DFT results

SiH3SiHSiH3* on Ni/Si-terminated NiSi(111) with 1.9 EtCp/nm², periodic surface cell of 1.54 square nanometres; optB88-vdW//rev-vdW-DF2 (remark: the same calculation in rev-vdW-DF2 missed its lab check on clean surfaces; the clean surface's cell may differ in width); change in adsorption energy from the clean surface (positive if weaker): -0.11 eV
CH3O adsorbed on Mo(110) precovered with 1.1 PhMe per nm², 1.75 nm² cell; optB88-vdW//rev-vdW-DF2 (remark: the same calculation in rev-vdW-DF2 missed its lab check on clean surfaces; the clean surface's cell may differ in width); change in adsorption energy from the clean surface (positive if weaker): 0.06 eV
HI adsorbed on Ir(111) precovered with 2.5 Me-amd per nm², 1.61 nm² cell, Me-amd: N,N'-dimethylacetamidinate; optB88-vdW//rev-vdW-DF2 (remark: the same calculation in rev-vdW-DF2 missed its lab check on clean surfaces; an adsorbed state may be short-lived; the clean surface's cell may differ in width; it binds differently on the clean surface); change in adsorption energy from the clean surface (positive if weaker): -0.02 eV
Al(C2H5)3 adsorbed on the mixed aluminum/scandium-terminated (111) face of Al3Sc already covered with 5.2 C2H5 species per square nanometer, periodic surface cell of 1.16 square nanometres; RPBE//rev-vdW-DF2 (remark: the same calculation in rev-vdW-DF2 missed its lab check on clean surfaces; it binds differently on the clean surface); change in adsorption energy from the clean surface (positive if weaker): 0.40 eV
N2O adsorbed on Rh(111) already carrying 9.9 O adatoms per square nanometre, periodic surface cell of 1.01 square nanometres; optB88-vdW//rev-vdW-DF2 (remark: the same calculation in rev-vdW-DF2 missed its lab check on clean surfaces; the search may have missed a lower arrangement of the layer; it binds differently on the clean surface); change in adsorption energy from the clean surface (positive if weaker): 0.27 eV
CH3OH adsorbate on Ru(0001) predosed with 2.9 tmm per square nanometre, 1.02 nm² cell, tmm: trimethylenemethane; r2SCAN+rVV10//rev-vdW-DF2 (remark: the same calculation in rev-vdW-DF2 missed its lab check on clean surfaces; it binds differently on the clean surface); change in adsorption energy from the clean surface (positive if weaker): 0.61 eV
H2 adsorbed on Co/Si-terminated CoSi(100) precovered with 17.9 H per nm², 1.17 nm² cell; optB88-vdW//rev-vdW-DF2 (remark: the same calculation in rev-vdW-DF2 missed its lab check on clean surfaces; it binds differently on the clean surface); change in adsorption energy from the clean surface (positive if weaker): 0.50 eV
H2 adsorbed on the mixed aluminum/cobalt-terminated (110) face of CoAl already covered with 7.7 CH3 species per square nanometer, periodic surface cell of 0.91 square nanometres; r2SCAN+rVV10//rev-vdW-DF2 (remark: the same calculation in rev-vdW-DF2 missed its lab check on clean surfaces; it may split as it lands; an adsorbed state may be short-lived; the slab's lower magnetic state isn't used); change in adsorption energy from the clean surface (positive if weaker): -0.02 eV
Ru(dmbd)(CO)3 adsorbed on Al-terminated RuAl(100) precovered with 1.2 dmbd per nm², 1.61 nm² cell, dmbd: 2,3-dimethylbutadiene; rev-vdW-DF2 (remark: this method missed its lab check on clean surfaces; it binds differently on the clean surface); change in adsorption energy from the clean surface (positive if weaker): -0.01 eV
SiH3N(CH3)2 adsorbate on the Si termination of NbSi2(10-12) with an existing CH3 adlayer (7.8 CH3 nm⁻²), periodic surface cell of 1.53 square nanometres; r2SCAN+rVV10//rev-vdW-DF2 (remark: the same calculation in rev-vdW-DF2 missed its lab check on clean surfaces; the surface itself rearranges; an adsorbed state may be short-lived; it may split as it lands; may include a further rebuilding of the surface; it binds differently on the clean surface); change in adsorption energy from the clean surface (positive if weaker): 1.46 eV